amorphous ternary oxide containing indium and zinc in a mole ratio of 2 to 1, O atom (bonded to 3 In and 1 Zn; 3.20 Å from the defect) at an O vacancy (charge 0; the missing O was bonded to 3 In; nearest metals In at 1.7 Å, In at 2.3 Å, In at 2.5 Å, In at 3.0 Å and In at 3.2 Å) by r2SCAN (remark: such values missed their lab check; a learned potential made the glass; the structure isn't a minimum in HSE06) -> ¹⁷O quadrupole coupling constant (C_Q) -2.14 MHz, asymmetry parameter η of the electric field gradient tensor 0.43
amorphous ternary oxide containing indium and gallium in a mole ratio of 3 to 1, O atom (bonded to 1 In and 2 Ga at 1.84 to 2.12 Å), defect-free quenched configuration #8 by r2SCAN (remark: such values missed their lab check; a learned potential made the glass) -> ¹⁷O quadrupole coupling constant (C_Q) -5.60 MHz, asymmetry parameter η of the electric field gradient tensor 0.77
cubic Ga₃AlP₄ (space group P-43m), interstitial Pt, ordered phase of the alloy by HSE06 (remark: a lower state may be missing; spin-orbit coupling matters here, and is left out; less sure for a partly filled d or f shell; this method missed its lab check) -> transition level ε(+/0) measured from the VBM 0.48 eV, transition level ε(+/0) measured down from the CBM 1.80 eV
aluminum nitride, Zr–Y complex (Zr(Al)–Y(Al)), charge -1, spin 1, about Cs symmetry, nucleus: Zr with 5 N at 2.10 to 2.79 Å, part of the defect and with the most spin by HSE06 (remark: not checked against measurements; sensitive to the k-mesh) -> e²qQ/h (⁹¹Zr) -30.7 MHz, η_Q 0.24
alpha-Al2O3 (space group R-3c), Zn on Al's site next to interstitial H, net spin 1 μB at charge -1 and 0 μB at charge -2 by DD-r²SCAN (remark: one charge is never the lowest (negative U); the pair isn't bound at some charges; such barriers missed their lab check, and real ones can be far lower) -> classical activation energy for electron capture at charge -1, from the CC diagram 0.29 eV, Marcus electron-capture barrier, q = -1 0.26 eV, ΔE_b for h⁺ capture (Marcus), initial charge state -2 1.89 eV
reaction Rh(chd)* + O* → Rh* + cyclo[CH(O)CHCH₂CH₂CHCH]* on Rh(100), chd: 1,3-cyclohexadiene by optB88-vdW//rev-vdW-DF2 (remark: the same calculation in rev-vdW-DF2 missed its lab check; the saddle is only one stage's, and another may be higher; a lower path, on which other bonds change too, may exist; the barrier may be too low, as DFT didn't follow the whole path; the barrier may be far too high, as the path may not begin at the reactant's lowest pose; DFT didn't follow the whole path) -> E_a relative to separately adsorbed reactants 1.53 eV
bare (111) face of Cu₂O, O atom (bonded to C, and to 2 Cu of the surface) of intact adsorbed Mo(CO)6, adsorbed at an areal density of 0.81/nm² by PBEsol ΔSCF on r²SCAN+rVV10 geometries (remark: its lab check passed, but had no case like this; another termination may be more stable; the surface is metastable, as it has a lower form; partly dissociated, with a bond stretched by over 18%; includes a rearrangement of the slab; a bond of the surface opens; less sure, as electrons probably drifted into a level that the hole pulls down) -> O 1s core ionization energy (relative to the vacuum level of the surface with no adsorbate, calibrated using one experimental peak) 536.59 eV, O 1s BE shift from the substrate signal 0.58 eV
V_O with NH added near the interface of m-HfO₂(001) on a-SiO₂, d_int = 2.0 Å (in a-SiO₂, from interface #1) by HSE06 (remark: one site in one model) -> total spin magnetization in charge state +3 1 μB, largest atomic Hirshfeld spin population, on N, charge state +3 0.45 μB
β-Ga2O3 (space group C2/m), N on O's site next to Zn on Ga's site, charge 0, on the O site with 3 Ga at 1.84 to 1.94 Å and the Ga site with 4 O at 1.84 to 1.87 Å by r2SCAN -> QTAIM charge of a single Ga atom 3.9 Å away from the defect centre 1.90 e, QTAIM charge of a single O atom 4.8 Å away from the defect centre -1.29 e
surface reaction N₂H₄(ads) → 2 NH₂(ads) on Mo(321) with 1.8 preadsorbed acetylacetonate ligands per nm², 1.67 nm² cell, acac: acetylacetonate by RPBE//rev-vdW-DF2 (remark: not checked against measurements; the layer has a lower arrangement that the search missed) -> reaction energy relative to isolated adsorbed species, without coadsorbate interactions -3.38 eV
zinc-blende AlAs (space group F-43m), vacancy of As, net spin 1 μB at charge 0 and 0 μB at charge -1 by r2SCAN (remark: one charge is never the lowest (negative U); this method missed its lab check) -> transition level ε(0/-) measured from the VBM 1.10 eV, transition level ε(0/-) measured down from the CBM 0.71 eV
GaF3(01-12) at its fivefold site, reaction Ga(tfac)2* + F* → Ga vacancy + GaF(tfac)2(g) (tfac = trifluoroacetylacetonate) at a top Ga atom (originally bonded to 5 F), 2.01 nm² cell by ωB97M-V//r²SCAN+rVV10 (remark: not checked against measurements; a state may be metastable) -> E_des(etch product) 4.26 eV